{"compound": "5 TiCl4(g) + 16 SiH2Cl2(g) → Ti5Si3(s) + 13 SiCl4(g) + 16 H2(g)", "method": "optB88-vdW//rev-vdW-DF2", "remark": "this method missed its lab check, putting depositions too far uphill", "electronic reaction energy [eV]": 3.01, "reaction free energy with each gas at 1 bar (200 °C) [eV]": 0.57, "reaction free energy with each gas at 1 bar (300 °C) [eV]": 0.18, "reaction free energy with each gas at 1 bar (400 °C) [eV]": -0.24}
{"compound": "reaction Ni(CH2CHCH2)2(g) + 2 SiH2I2(g) → NiSi(s) + SiI4(g) + 2 C2H4(g) + C2H2(g) + 2 H2(g)", "method": "rev-vdW-DF2", "remark": "this method missed its lab check, putting depositions too far uphill", "electronic reaction energy [eV]": 0.70, "reaction free energy with each gas at 1 bar (200 °C) [eV]": -1.30, "reaction free energy with each gas at 1 bar (300 °C) [eV]": -1.68, "reaction free energy with each gas at 1 bar (400 °C) [eV]": -2.05}
{"compound": "reaction Ni2Al3(s) + NiCp2(g) → 3 NiAl(s) + 15/2 C(s) + 5/2 CH4(g)", "method": "rev-vdW-DF2", "remark": "this method missed its lab check, putting depositions too far uphill", "electronic reaction energy [eV]": -6.35, "reaction free energy with each gas at 1 bar (200 °C) [eV]": -7.07, "reaction free energy with each gas at 1 bar (300 °C) [eV]": -7.21, "reaction free energy with each gas at 1 bar (400 °C) [eV]": -7.33}
{"compound": "net deposition reaction 5 Mo(C6H6)2(gas) + 3 SiHCl3(gas) + 3 H2(gas) = Mo5Si3(solid) + 10 C6H6(gas) + 9 HCl(gas)", "method": "optB88-vdW//rev-vdW-DF2", "remark": "this method missed its lab check, putting depositions too far uphill", "electronic reaction energy [eV]": -3.38, "reaction free energy with each gas at 1 bar (200 °C) [eV]": -9.20, "reaction free energy with each gas at 1 bar (300 °C) [eV]": -10.41, "reaction free energy with each gas at 1 bar (400 °C) [eV]": -11.60}
{"compound": "reaction ScBr3(g) + 5/2 SiH2Cl2(g) → ScSi(s) + 3/2 SiBr2(g) + 5 HCl(g)", "method": "rev-vdW-DF2", "remark": "this method missed its lab check, putting depositions too far uphill", "electronic reaction energy [eV]": 6.08, "reaction free energy with each gas at 1 bar (200 °C) [eV]": 4.20, "reaction free energy with each gas at 1 bar (300 °C) [eV]": 3.83, "reaction free energy with each gas at 1 bar (400 °C) [eV]": 3.47}
{"compound": "reaction Co(EtCp)2(g) + 14 NH3(g) → Co(s) + 14 HCN(g) + 23 H2(g)", "method": "r2SCAN+rVV10//rev-vdW-DF2", "remark": "this method missed its lab check, putting depositions too far uphill", "electronic reaction energy [eV]": 33.89, "reaction free energy with each gas at 1 bar (200 °C) [eV]": 14.52, "reaction free energy with each gas at 1 bar (300 °C) [eV]": 11.60, "reaction free energy with each gas at 1 bar (400 °C) [eV]": 8.61}
{"compound": "reaction Hf(CH3O)(MeCp)2(CH3)(g) + SiHCl3(g) → HfSi(s) + 2 cyclo[C(CH2)CHCHCHCH](g) + CO(g) + H2(g) + CH4(g) + 3 HCl(g)", "method": "RPBE//rev-vdW-DF2", "remark": "this method missed its lab check, putting depositions too far uphill", "electronic reaction energy [eV]": 6.48, "reaction free energy with each gas at 1 bar (200 °C) [eV]": 1.88, "reaction free energy with each gas at 1 bar (300 °C) [eV]": 1.05, "reaction free energy with each gas at 1 bar (400 °C) [eV]": 0.23}
{"compound": "Mo(N(CH3)2)4(g) + 2 SiH3CH3(g) → MoSi2(s) + 4 CH3NCH2↑ + 4 H2↑ + 2 CH4↑", "method": "RPBE//rev-vdW-DF2", "remark": "this method missed its lab check, putting depositions too far uphill", "electronic reaction energy [eV]": 0.30, "reaction free energy with each gas at 1 bar (200 °C) [eV]": -4.68, "reaction free energy with each gas at 1 bar (300 °C) [eV]": -5.58, "reaction free energy with each gas at 1 bar (400 °C) [eV]": -6.49}
{"compound": "reaction 13/5 Ti5Si3(s) + SiH4(g) → 11/5 Ti5Si4(s) + 2 TiH2(s)", "method": "RPBE//rev-vdW-DF2", "remark": "not checked against measurements", "electronic reaction energy [eV]": -1.92, "reaction free energy with each gas at 1 bar (200 °C) [eV]": -0.85, "reaction free energy with each gas at 1 bar (300 °C) [eV]": -0.65, "reaction free energy with each gas at 1 bar (400 °C) [eV]": -0.44}
{"compound": "reaction Cu(hfac)(vtms)(g) + 8 O3(g) + 5/2 H2(g) → Cu(s) + vtms(g) + 5 CO2(g) + 8 O2(g) + 6 HF(g)", "system": "hfac: hexafluoroacetylacetonate, vtms: vinyltrimethylsilane, SiC5H12", "method": "RPBE//rev-vdW-DF2", "remark": "this method missed its lab check, putting depositions too far uphill", "electronic reaction energy [eV]": -32.08, "reaction free energy with each gas at 1 bar (200 °C) [eV]": -38.00, "reaction free energy with each gas at 1 bar (300 °C) [eV]": -39.29, "reaction free energy with each gas at 1 bar (400 °C) [eV]": -40.56}
{"compound": "reaction 3/2 ZrSi2(s) + Si2Cl6(g) → 5 Si(s) + 3/2 ZrCl4(g)", "method": "r2SCAN+rVV10//rev-vdW-DF2", "remark": "this method missed its lab check, putting depositions too far uphill", "electronic reaction energy [eV]": -1.08, "reaction free energy with each gas at 1 bar (200 °C) [eV]": -1.53, "reaction free energy with each gas at 1 bar (300 °C) [eV]": -1.62, "reaction free energy with each gas at 1 bar (400 °C) [eV]": -1.71}
{"compound": "reaction Ru(CH2CHCHCH2)(CO)3(g) + 3/8 (CH3)3CNH2(g) → Ru(s) + 11/8 CH2CHCHCH2(g) + 3/8 CH3CCH(g) + 3/2 CO2(g) + 3/8 HCN(g)", "method": "RPBE//rev-vdW-DF2", "remark": "this method missed its lab check, putting depositions too far uphill", "electronic reaction energy [eV]": 1.03, "reaction free energy with each gas at 1 bar (200 °C) [eV]": -0.63, "reaction free energy with each gas at 1 bar (300 °C) [eV]": -0.95, "reaction free energy with each gas at 1 bar (400 °C) [eV]": -1.27}